DFT results

According to HSE06 on r2SCAN geometries, interstitial H at the Lomer edge dislocation in Si (space group Fd-3m) (Burgers vector 1/2⟨110⟩, line along ⟨110⟩, glide plane (001), core structure: 5/7 ring, one defect per 15.4 Å of line) (remark: the same calculation in r2SCAN missed its lab check; the crystal between the cell's cores is strongly sheared) has a binding energy to the dislocation (positive if they attract, Fermi level 0.23 eV above the valence band) of 0.62 eV and a binding energy to the dislocation (positive if they attract, Fermi level 0.93 eV above the valence band) of 0.86 eV.
According to HSE06 on r2SCAN geometries, the Si vacancy at the threading edge (a-type) dislocation in SiC (space group P63mc) (4H polytype, Burgers vector 1/3⟨11-20⟩, line along [0001], glide plane (1-100), lowest core structure found, one defect per 10.1 Å of line) (remark: the same calculation in r2SCAN missed its lab check in Si; may not be converged with the cell's size; a better reconstructed core would probably bind less; a neighbour fills the vacancy at the core or in the bulk) has a binding energy to the dislocation (positive if they attract, Fermi level 0.97 eV above the valence band) of 5.33 eV and a binding energy to the dislocation (positive if they attract, Fermi level 1.89 eV above the valence band) of 6.33 eV.
According to r2SCAN, Mg_Ga at the Ga core of the Lomer edge dislocation in gallium arsenide (GaAs) (space group F-43m) (Burgers vector 1/2⟨110⟩, line along ⟨110⟩, glide plane (001), core structure: 5/7 ring, one defect per 16.0 Å of line) (remark: this method missed its lab check in Si; the clean dislocation would itself be charged; includes the potential of a charged line, which depends on the cell; the crystal between the cell's cores is strongly sheared) has a binding energy to the dislocation (positive if they attract, charge -1) of 0.41 eV.